Calculated properties

## Mo(NH<sub>2</sub>)(CO)<sub>3</sub>* dissociation to Mo(NH)(CO)<sub>3</sub>* and H* on the Mo/N termination of β-Mo<sub>2</sub>N(001)
r2SCAN+rVV10//rev-vdW-DF2 results
remark: the same calculation in rev-vdW-DF2 missed its lab check
activation barrier from the adsorbed reactant: 1.15 eV